Calculated properties

r2SCAN meta-GGA predicts that hexagonal IrCo5 (P-62m) has a density of states within about 0.4 eV of the Fermi level of 0.814 states/eV per atom, a spin polarisation near the Fermi level of -63.36 % and a largest spin moment on one atom of 1.933 μB.
PBEsol+DMFT predicts that a neutral C vacancy (next to 2 Nb and 4 Ta) in HfTa4Nb2C7 (C2/m) (28-atom cell) has a largest lasting moment of a d shell in the paramagnet of 0.074 μB and a largest instantaneous moment of a d shell of 1.670 μB.